{"formula": "Sr3AlO4F", "sg": "I4/mcm", "case": "temperature: 300", "xc": "r2SCAN+rVV10", "κL,c(300 K) from DFT (r2SCAN) + phonon BTE [W m⁻¹ K⁻¹]": 2.26}
{"formula": "ZnTiNb2O8 (zinc titanium niobium oxide)", "sg": "P2, #3", "case": "temperature: 300", "xc": "DFT (r2SCAN)", "κL,c(300 K) from DFT (r2SCAN) + phonon BTE [W m⁻¹ K⁻¹]": 4.97}
{"formula": "Ag2MgGeS4", "sg": "Pc, #7", "case": "temperature: 300", "xc": "DFT (r2SCAN)", "κL,c(300 K) from DFT (r2SCAN) + phonon BTE [W m⁻¹ K⁻¹]": 0.59}
{"formula": "Zn2SnGeN4", "sg": "I-4, #82", "case": "temperature: 300", "xc": "DFT (r2SCAN)", "κL,c(300 K) from DFT (r2SCAN) + phonon BTE [W m⁻¹ K⁻¹]": 47.70}
{"formula": "wurtzite-stannite Cu2CdGeS4", "sg": "Pmn2_1, #31", "case": "temperature: 300", "xc": "r2SCAN+rVV10", "κL,c(300 K) from DFT (r2SCAN) + phonon BTE [W m⁻¹ K⁻¹]": 4.64}
{"formula": "GeSiTe3", "sg": "P2_1/c, #14", "case": "temperature: 300", "xc": "r2SCAN+D4", "κL,c(300 K) from DFT (r2SCAN) + phonon BTE [W m⁻¹ K⁻¹]": 1.03}
{"formula": "SrZrGe2O7", "sg": "C2, #5", "case": "temperature: 300", "xc": "DFT (r2SCAN)", "κL,c(300 K) from DFT (r2SCAN) + phonon BTE [W m⁻¹ K⁻¹]": 2.80}
{"formula": "ZrSnO4 (zirconium tin oxide)", "sg": "P2/c, #13", "case": "temperature: 300", "xc": "DFT (r2SCAN)", "κL,c(300 K) from DFT (r2SCAN) + phonon BTE [W m⁻¹ K⁻¹]": 13.17, "κL(isotopically pure)/κL(natural) − 1 (r2SCAN, 300 K) [%]": 1.58}
{"formula": "Ca2BiF (calcium bismuth fluoride)", "sg": "Cmcm, #63", "case": "temperature: 300", "xc": "DFT (r2SCAN)", "κL,c(300 K) from DFT (r2SCAN) + phonon BTE [W m⁻¹ K⁻¹]": 2.09}
{"formula": "Sc2TiO5", "sg": "Cmcm", "case": "temperature: 300", "xc": "DFT (r2SCAN)", "κL,c(300 K) from DFT (r2SCAN) + phonon BTE [W m⁻¹ K⁻¹]": 9.54}
{"formula": "Cd4ZnSe5 (cadmium zinc selenide)", "sg": "I-4, #82", "case": "temperature: 300", "xc": "DFT (r2SCAN)", "κL,c(300 K) from DFT (r2SCAN) + phonon BTE [W m⁻¹ K⁻¹]": 4.82}
{"formula": "LuMoO4 (lutetium molybdenum oxide)", "sg": "P-1, #2", "case": "temperature: 300", "xc": "DFT (r2SCAN)", "κL,c(300 K) from DFT (r2SCAN) + phonon BTE [W m⁻¹ K⁻¹]": 6.13}
{"formula": "Cu2BeSiTe4", "sg": "I-4, #82", "case": "temperature: 300", "xc": "DFT (r2SCAN)", "κL,c(300 K) from DFT (r2SCAN) + phonon BTE [W m⁻¹ K⁻¹]": 11.35}
{"formula": "Mg4ZnSe5", "sg": "Cmc21", "case": "temperature: 300", "xc": "DFT (r2SCAN)", "κL,c(300 K) from DFT (r2SCAN) + phonon BTE [W m⁻¹ K⁻¹]": 13.96}
{"formula": "Ge2ON2", "sg": "Cmc2_1, #36", "case": "temperature: 300, grain: 20", "xc": "DFT (r2SCAN)", "κL,c(300 K) from DFT (r2SCAN) + phonon BTE [W m⁻¹ K⁻¹]": 49.69}
{"formula": "HgSnS3 (mercury tin sulfide)", "sg": "C222_1, #20", "case": "temperature: 300, grain: 20", "xc": "DFT (r2SCAN)", "κL,c(300 K) from DFT (r2SCAN) + phonon BTE [W m⁻¹ K⁻¹]": 0.80}
{"formula": "Sc2GeTe4", "sg": "C2/m", "case": "temperature: 300", "xc": "r2SCAN+rVV10", "κL,c(300 K) from DFT (r2SCAN) + phonon BTE [W m⁻¹ K⁻¹]": 1.35}
{"formula": "CuMg2InSe4", "sg": "Pmn21", "case": "temperature: 300", "xc": "DFT (r2SCAN)", "κL,c(300 K) from DFT (r2SCAN) + phonon BTE [W m⁻¹ K⁻¹]": 5.42}
{"formula": "MgZnO2 (magnesium zinc oxide)", "sg": "Pna2_1, #33", "case": "temperature: 300", "xc": "DFT (r2SCAN)", "κL,c(300 K) from DFT (r2SCAN) + phonon BTE [W m⁻¹ K⁻¹]": 26.99}
{"formula": "In3AlP4 (indium aluminum phosphide)", "sg": "I-42m, #121", "case": "temperature: 300", "xc": "DFT (r2SCAN)", "κL,c(300 K) from DFT (r2SCAN) + phonon BTE [W m⁻¹ K⁻¹]": 33.72, "κL(isotopically pure)/κL(natural) − 1 (r2SCAN, 300 K) [%]": 0.54}
{"formula": "Hg2BeTe3 (mercury beryllium telluride)", "sg": "Cc, #9", "case": "temperature: 300", "xc": "r2SCAN+rVV10", "κL,c(300 K) from DFT (r2SCAN) + phonon BTE [W m⁻¹ K⁻¹]": 0.72}
{"formula": "Mg3ZnS4", "sg": "Pmn21", "case": "temperature: 300", "xc": "r2SCAN+rVV10", "κL,c(300 K) from DFT (r2SCAN) + phonon BTE [W m⁻¹ K⁻¹]": 14.41}
{"formula": "BiTiNbO6", "sg": "Pna21", "case": "temperature: 300", "xc": "DFT (r2SCAN)", "κL,c(300 K) from DFT (r2SCAN) + phonon BTE [W m⁻¹ K⁻¹]": 2.65}
{"formula": "CdZn4Te5 (cadmium zinc telluride)", "sg": "I-4, #82", "case": "temperature: 300", "xc": "r2SCAN+rVV10", "κL,c(300 K) from DFT (r2SCAN) + phonon BTE [W m⁻¹ K⁻¹]": 7.72}